Calculations on a two-dimensional structure of ordered Sn0.5Ge0.5Se with PET-OMat-S (machine-learned potential) yield an E_mix (reference: GeSe and SnSe sheets of the same type) of 4.862 meV/atom.